DFT results

Compound	System	Functional	Remark	Change Δp in the outward component of the cell's electric dipole moment from the starting surface to the activated complex [e Å]	Hirshfeld charge at the saddle point on the Si atom taking part in the reaction [e]	Hirshfeld charge at the saddle point on the F atom taking part in the reaction [e]
slab of Si0.5Ge0.5(100) with OH and H bonded to the Si and Ge atoms of each dimer, respectively, on alternating sides of the row	etch step (*Ge)2(*GeH)Si(OH) + HF(g) + H2O(g) → (*Ge)2(*GeH)SiF + H2O(g) + H2O(g) (HF replacing OH, with H2O as the proton's relay), at the silicon atom that originally has one 1.66 Å Si-O bond and 2.39, 2.39 and 2.46 Å Si-Ge bonds, losing the 1.66 Å bond, 1.22 nm² per cell	r2SCAN+rVV10	one random arrangement of the alloy; the saddle covers only part of the step	0.26	0.21	-0.20